Calculated properties

r2SCAN predicts that rock-salt calcium telluride (Fm3̄m) (spin polarisation off) has an E_f of -1.93 eV/atom. In the lab, CaTe (Fm-3m) shows a formation enthalpy of -272.1 kJ/mol.

r2SCAN+U predicts that manganese hexafluorozirconate (MnZrF₆) (P6₃/mmc) has a cell volume per atom of 17.5 Å3/atom.

HSEsol gives SrHgO₂ (strontium mercury oxide) (R3̄m) a calculated E_gap of 3.96 eV.

r2SCAN+rVV10 gives NaSnC₆ (sodium tin carbide) (P1̄) (element: Sn) a ¹¹⁹Sn ΔδIS (max − min over sites) of 0.00 mm/s and a ¹¹⁹Sn quadrupole splitting of 1.26 mm/s.

r2SCAN predicts that the La-Co-Bi compound La₆CoBi₂ (P2₁/c) has an E_f of -0.60 eV/atom.

r2SCAN predicts that Li4HfO3F2 (Immm) has a net spin moment of 0.00 μB/atom.

r2SCAN+rVV10 gives LuBiSe3 (Cmc21) a cell volume per atom of 27.8 Å3/atom.

r2SCAN+rVV10 gives Rb₂MnF₅ (rubidium manganese fluoride) (P4/mmm) a calculated E_gap of 1.68 eV.

HSE06 predicts that Tl2PtAs2S6 (P-3) has a calculated E_gap of 1.52 eV.

r2SCAN predicts that Er₃ReSi₂ (erbium rhenium silicide) (P6₃/mcm) (remark: 4f moments left out) has a net spin moment of 0.00 μB/atom.

r2SCAN+U gives Ba2MnTcO6 (P-3m1) a net spin moment of 0.00 μB/atom.

HSE06+D3 gives rhombohedral yttrium oxychloride a calculated minimum direct band gap of 6.32 eV, a crystallographic density Dx of 4.17 g/cm3 and a signed distance to the hull of all other phases (positive above) of 9 meV/atom.

r2SCAN+rVV10 predicts that LiCdI₃ (lithium cadmium iodide) (R3m) (spin polarisation off) has an E_f of -0.93 eV/atom.

r2SCAN gives Ir₃Te₆I₂ (R3̄) a net spin moment of 0.00 μB/atom.

r2SCAN predicts that cubic calcium indium sulfide has a crystallographic density Dx of 3.80 g/cm3, a signed distance to the hull of all other phases (positive above) of 64 meV/atom and a cohesive energy of the solid of 3.86 eV/atom. As measured, CaIn2S4 (Fd-3m) has a density of 4.198 g/cm³ (spinel, X-ray density).

r2SCAN predicts that Hf₂Si₂AsSe (P4/nmm) (spin polarisation off) has a bulk modulus K of 117 GPa.

r2SCAN+rVV10 gives TiNbTe₄ (titanium niobium telluride) (P2/m) an E_f of -0.66 eV/atom.

HSEsol gives CsBaTaO₄ (cesium barium tantalum oxide) (Pnma) an E_f of -2.81 eV/atom.

HSE06 predicts that CdFe₂F₆ (cadmium iron fluoride) (C2/c) has a calculated minimum direct band gap of 2.76 eV.

r2SCAN gives Li₂BaO₂ (lithium barium oxide) (Pnma) a crystallographic density Dx of 4.86 g/cm3, a signed distance to the hull of all other phases (positive above) of 83 meV/atom and a cohesive energy of the solid of 4.39 eV/atom.

r2SCAN gives the Ti-Mn-Co compound TiMnCo (Imma) a largest atomic magnetic moment of 2.98 μB, a spontaneous magnetization of 0.87 T, an absolute value of the spin polarization at EF of 7 % and a ferromagnetic stabilization energy relative to the lowest competing magnetic order of 77 meV per magnetic atom.

r2SCAN+D4 predicts that AsPH₄Cl₂ (Cm) has a calculated minimum direct band gap of 3.88 eV.

r2SCAN predicts that ScFe₂P₂ (scandium iron phosphide) (I4/mmm) has a shear modulus of 126.7 GPa and an E-modulus of 311 GPa.

HSE06 gives clinopyroxene MgCaGe₂O₆ a calculated E_gap of 5.17 eV.